Simulation summary

cubic ZrO₂(110)/Ag₃PO₄(110) junction
functional: r²SCAN+rVV10
interfacial work of separation: 1.69 J/m²
shortest film–substrate distance: 2.18 angstrom
potential step due to the interface dipole: -0.446 eV

Ca₃SnO(110)/CuAlTe₂(110) junction
functional: r²SCAN+rVV10
interfacial work of separation: 1.03 J/m²
shortest film–substrate distance: 2.75 angstrom
potential step due to the interface dipole: -2.05 eV

BeSe(100)/rhombohedral Al₂O₃(11-23) junction, coincidence cell 2
functional: r²SCAN+rVV10
interfacial work of separation: 1.84 J/m²
shortest film–substrate distance: 1.53 angstrom
potential step due to the interface dipole: 1.93 eV

I4/mcm Cr5B3(001) on Cmcm ScGe(010)
functional: r²SCAN+rVV10
interfacial work of separation: 4.07 J/m²
shortest film–substrate distance: 2.48 angstrom
contact potential difference Φ(Cr₅B₃) − Φ(ScGe): 1.51 eV

Ru(0001)/AlB2-type YSi₂(11-20) junction
functional: r²SCAN+rVV10
interfacial work of separation: 3.60 J/m²
shortest film–substrate distance: 2.38 angstrom
contact potential difference Φ(Ru) − Φ(YSi₂): 1.36 eV

CuS(0001)/SrTiO₃(100) junction
functional: r²SCAN+rVV10
remark: this method failed a lab check: work of separation
interfacial work of separation: 0.832 J/m²

CuGaS₂(110)/LiBr(110) junction
functional: r²SCAN+rVV10
interfacial work of separation: 0.681 J/m²
shortest film–substrate distance: 2.52 angstrom
potential step due to the interface dipole: 0.880 eV

Au(111)/Pt(111) junction
functional: r²SCAN+rVV10
interfacial work of separation: 2.95 J/m²
shortest film–substrate distance: 2.66 angstrom
contact potential difference Φ(Au) − Φ(Pt): -0.562 eV

P4/mbm YB4(100) on Fm-3m Co2MnSn(111)
functional: r²SCAN+rVV10
interfacial work of separation: 4.70 J/m²
shortest film–substrate distance: 1.94 angstrom
contact potential difference Φ(YB₄) − Φ(Co₂MnSn): -0.392 eV

GaAs(110)/AlP(110) junction
functional: r²SCAN+rVV10
interfacial work of separation: 1.99 J/m²
shortest film–substrate distance: 2.36 angstrom
potential step due to the interface dipole: 0.0159 eV

MoSe₂(0001)/TmOI(001) junction
functional: r²SCAN+rVV10
interfacial work of separation: 0.269 J/m²
shortest film–substrate distance: 3.93 angstrom
potential step due to the interface dipole: 0.0962 eV

ZrSiSe(001)/tetragonal MoO₂(001) junction
functional: r²SCAN+rVV10
interfacial work of separation: 1.23 J/m²
shortest film–substrate distance: 2.66 angstrom
contact potential difference Φ(ZrSiSe) − Φ(MoO₂): 0.585 eV

I4/mmm In(110) on P4/mbm YB4(001)
functional: r²SCAN+rVV10
interfacial work of separation: 1.98 J/m²
shortest film–substrate distance: 2.51 angstrom
contact potential difference Φ(In) − Φ(YB₄): 0.787 eV

InNbO₄(010)/BaSb₂O₆(10-11) junction
functional: r²SCAN+rVV10
interfacial work of separation: 1.33 J/m²
shortest film–substrate distance: 2.03 angstrom
potential step due to the interface dipole: -0.195 eV

LaH₂(111)/TeO₂(110) junction
functional: r²SCAN+rVV10
remark: this method failed a lab check: work of separation
interfacial work of separation: 2.40 J/m²

Pnma LaYO3(110) on Pnma SrZnO2(001)
functional: r²SCAN+rVV10
interfacial work of separation: 1.60 J/m²
shortest film–substrate distance: 2.11 angstrom
potential step due to the interface dipole: -1.95 eV

NiAl(110)/Pr(0001) junction
functional: r²SCAN+rVV10
interfacial work of separation: 2.69 J/m²
shortest film–substrate distance: 2.75 angstrom
contact potential difference Φ(NiAl) − Φ(Pr): 1.56 eV

P63/mmc Ti2AlC(0001) on R32 Ni3Se2(10-11)
functional: r²SCAN+rVV10
interfacial work of separation: 3.51 J/m²
shortest film–substrate distance: 2.43 angstrom
contact potential difference Φ(Ti₂AlC) − Φ(Ni₃Se₂): 0.181 eV

Ni(100)/MgTe₂(100) junction
functional: r²SCAN+rVV10
remark: this method failed a lab check: work of separation
interfacial work of separation: 1.81 J/m²

Fd-3m Ca2Ta2O7(110) on Pm-3m BaSnO3(110)
functional: r²SCAN+rVV10
interfacial work of separation: 1.12 J/m²
shortest film–substrate distance: 1.99 angstrom
potential step due to the interface dipole: 0.0159 eV

Fd-3m C(100) on R-3 MgTiO3(10-14), fit 2
functional: r²SCAN+rVV10
interfacial work of separation: 1.38 J/m²
shortest film–substrate distance: 1.39 angstrom
potential step due to the interface dipole: 1.20 eV

Fm-3m CeO2(111) on C2221 Y3TaO7(110)
functional: r²SCAN+rVV10
interfacial work of separation: 2.06 J/m²
shortest film–substrate distance: 2.21 angstrom
potential step due to the interface dipole: 0.450 eV

GaAs(111)B/BaAgP(0001) junction
functional: r²SCAN+rVV10
interfacial work of separation: 1.41 J/m²
shortest film–substrate distance: 2.34 angstrom
potential step due to the interface dipole: 3.04 eV

CaB₂O₄(001)/As₂Se₃(010) junction
functional: r²SCAN+rVV10
interfacial work of separation: 0.341 J/m²
shortest film–substrate distance: 2.98 angstrom
potential step due to the interface dipole: -0.244 eV